{"compound": "LiInSb4", "space_group": "Pnma", "system": "temperature: 600, bands: hse06, carriers: electrons, doping: 19", "method": "strained cells' levels (r²SCAN, without spin-orbit coupling)", "electrons' deformation potential [eV]": 3.4}
{"compound": "CsNbW2Se6", "space_group": "P-62m", "system": "temperature: 600, bands: hse06, carriers: electrons, doping: 19", "method": "strained cells' levels (r²SCAN, without spin-orbit coupling)", "electrons' deformation potential [eV]": 4.3}
{"compound": "Cu2HgSiTe4", "space_group": "I-42m", "system": "temperature: 600, bands: hse06, carriers: electrons, doping: 19", "method": "strained cells' levels (r²SCAN, without spin-orbit coupling)", "electrons' deformation potential [eV]": 4.5}
{"compound": "W3Te4Se2", "space_group": "C2/c", "system": "temperature: 900, bands: hse06, carriers: electrons, doping: 19", "method": "strained cells' levels (r²SCAN, without spin-orbit coupling)", "electrons' deformation potential [eV]": 1.8}
{"compound": "Ba2SrC4N2", "space_group": "P21/c", "system": "temperature: 900, bands: hse06, carriers: electrons, doping: 19", "method": "strained cells' levels (r²SCAN, without spin-orbit coupling)", "electrons' deformation potential [eV]": 2.2}
{"compound": "ordered GaSb0.5P0.5", "space_group": "I-42d", "system": "temperature: 900, bands: hse06, carriers: electrons, doping: 19", "method": "strained cells' levels (r²SCAN, without spin-orbit coupling)", "electrons' deformation potential [eV]": 5.0}
{"compound": "CaBi2O6", "space_group": "P-31m", "method": "strained cells' levels (r²SCAN, without spin-orbit coupling)", "electrons' deformation potential [eV]": 4.2}
{"compound": "BaCu2O4", "space_group": "Cmmm", "system": "temperature: 900, bands: hse06, carriers: electrons, doping: 19", "method": "strained cells' levels (r²SCAN, without spin-orbit coupling)", "electrons' deformation potential [eV]": 1.3}